Simulation summary

Q: What does r2SCAN meta-GGA give for F_O-Mg_Si in α-quartz silicon dioxide (charge -1)?
A: The Bader charge of O (mean over 2 atoms 2.2 Å from the defect's centre) is -1.58 e, the Bader charge of O (one atom 2.3 Å from the defect's centre) is -1.59 e, the Bader charge of Si (one atom 2.5 Å from the defect's centre) is 3.24 e, the Bader charge of O (one atom 3.0 Å from the defect's centre) is -1.61 e, the Bader charge of O (one atom 3.3 Å from the defect's centre) is -1.61 e and the Bader charge of Si (one atom 3.3 Å from the defect's centre) is 3.21 e.